Simulation summary

## glassy InGaZnO4, O atom (bonded to 3 In; 2.94 Å from the defect) at an O vacancy holding one H (charge +1; as H on metal; the missing O was bonded to 3 In and 1 Zn; nearest metals Zn at 1.8 Å, In at 2.1 Å, In at 2.4 Å, In at 2.5 Å and Ga at 3.6 Å)
LAK on r²SCAN geometries results
remark: such values missed their lab check; a learned potential made the glass
quadrupole coupling C_Q of ¹⁷O: 4.61 MHz